| formula | space group | method | result |
|---|---|---|---|
| Sr3CrSb2O9 | P-3m1, no. 164 | r²SCAN+U | elastic shear modulus 95.2 GPa; Young's modulus 238 GPa; Poisson's ratio 0.25; ρ 5.98 g cm⁻³; incompressibility K 160 GPa; A^U 0.05 |
| NOF | P212121, no. 19 | r²SCAN+rVV10 shifted to the HSE06 gap | refractive index n_a at 589 nm 1.67; n_b(589 nm) 1.76; index of refraction along c at a wavelength of 589 nm 1.47 |
| InSb3 | Cmcm | r²SCAN+rVV10 | partial DOS of In 5s states at E_F per eV and In atom 0.11; partial DOS of In 5p states at E_F per eV and In atom 0.17; partial DOS of Sb 5s states at E_F per eV and Sb atom 0.035; partial DOS of Sb 5p states at E_F per eV and Sb atom 0.37 |
| Mn2GaCr3Se8 | R-3m, no. 166 | r2SCAN meta-GGA | nearest-neighbour bond length d(Mn–Se) 2.50 Å; nearest-neighbour bond length d(Cr–Se) 2.55 Å; nearest-neighbour bond length d(Ga–Se) 2.59 Å |
| YIr2Al9 | I41/amd, no. 141 | r2SCAN meta-GGA | imaginary part of the interband dielectric function at 0.5 eV 92; imaginary part of the interband dielectric function at 0.75 eV 60; imaginary part of the interband dielectric function at 1 eV 39; imaginary part of the interband dielectric function at 1.25 eV 31; imaginary part of the interband dielectric function at 1.5 eV 28; imaginary part of the interband dielectric function at 2 eV 29 |
| Y3Ag3Zn8 | Immm, no. 71 | r2SCAN meta-GGA | ω_p 3.81 eV; Fermi-surface rms average of v_F 4.52 ×10⁵ m/s; ρ_0λ product 17.3 ×10⁻¹⁶ Ω m²; lowest free-carrier plasma energy 3.08 eV; largest intraband plasma frequency 4.62 eV; best-axis ρλ 12.2 ×10⁻¹⁶ Ω m² |
| Cs2LiPuBr6 | P-3m1, no. 164 | r²SCAN+rVV10 | net magnetic moment μ 0.00 μ_B/atom |
| SrPtF6 | P-31c, no. 163 | r2SCAN meta-GGA | non-SOC r2SCAN band gap 3.20 eV |
| RbK3Ru2O8 | P-3m1, no. 164 | r²SCAN shifted to the HSE06 gap | n_o(589 nm) 1.89; index of refraction along c at a wavelength of 589 nm 1.92 |
| V4CrRu5 | P4/mmm, no. 123 | r2SCAN meta-GGA | theoretical E_gap 0.00 eV |
| Zr3Se | Pnma | r2SCAN meta-GGA | atomic volume 20.8 A^3/atom |
| Th(SeO3)2 | Pna21, no. 33 | r2SCAN meta-GGA | energy above the convex hull 5 meV per atom; E_coh 5.08 eV/atom; ρ 5.95 g cm⁻³; DFT+SOC formation energy -1.965 eV/atom |
| C9H17NO3 | P21, no. 4 | r²SCAN+rVV10 shifted to the HSE06 gap | energy at which direct absorption first reaches 1 per micrometre 6.57 eV; theoretical energy difference ΔE (absorption onset minus band gap) 0.02 eV; energy at which direct absorption first reaches 10 per micrometre 6.64 eV; direct absorption coefficient at 589 nm 0.00 per μm; ideal solar cell efficiency for a 0.5 μm thick absorber with direct absorption only 0.0 % |
| GaZr2Te4 | C2/m | r²SCAN+rVV10 | nearest-neighbour bond length d(Zr–Te) 2.89 Å; nearest-neighbour bond length d(Ga–Te) 3.11 Å |
| Ba2CuGa3 | Pmm2, no. 25 | r2SCAN meta-GGA | C44 15.1 GPa; C55 19.1 GPa; C66 20.0 GPa |
| AgPuF5 | C2/c, no. 15 | r²SCAN+U | local magnetic moment on Pu 3.49 Bohr magnetons |
| Sc2VCo2 | C2/c, no. 15 | r2SCAN meta-GGA | Fermi-level density of states 0.83 per eV per atom |
| Nb2O(PO4)2 | Cmce, no. 64 | r²SCAN shifted to the HSE06 gap | refractive index n_a at 589 nm 2.37; n_b(589 nm) 6.42; index of refraction along c at a wavelength of 589 nm 2.97 |
| ScFeRhIr | F-43m, no. 216 | r2SCAN meta-GGA | density of states at the Fermi level with spin-orbit coupling 0.37 per eV per atom; SOC-corrected cohesive energy 5.66 eV/atom |
| Sr6AsN2I3 | C2/m | HSE06 hybrid DFT | theoretical E_gap 2.56 eV |
| LiUI6 | P-31m, no. 162 | r²SCAN+rVV10 | average Bader volume of Li 4.0 Å³; average Bader volume of U 20.4 Å³; average Bader volume of I 48.9 Å³ |
| Li2CaLuF8 | I-4, no. 82 | r2SCAN meta-GGA | ω_p 0.78 eV; Fermi-surface rms average of v_F 0.58 ×10⁵ m/s; ρ_0λ product 49.4 ×10⁻¹⁶ Ω m²; lowest free-carrier plasma energy 0.64 eV; largest intraband plasma frequency 0.84 eV; best-axis ρλ 42.1 ×10⁻¹⁶ Ω m² |
| Li3AgU3Se8 | R-3m | r2SCAN meta-GGA | formation enthalpy -1.35 eV/atom |
| Li4FeP6O18 | P1, no. 1 | r²SCAN+U | average Li Bader charge 0.92 e; average Fe Bader charge 1.56 e; average P Bader charge 3.86 e; average O Bader charge -1.58 e |